Computed values

With SevenNet-0 (machine-learned potential), we obtain for FeCoB2 in Amm2 (-2% uniaxial strain along [100]) an energy relative to the unstrained cell of 1.538 meV/atom and a uniaxial stress, positive in tension of -2.830 GPa.